Calculated properties

EAM (force field) run on trigonal AlCuNi in P3m1 (remark: doubtful: it relaxed to a cell whose proportions differ from the given one's by over 8%) finished: min. optical phonon freq. at Γ (imag. as negative) = 83.74 cm-1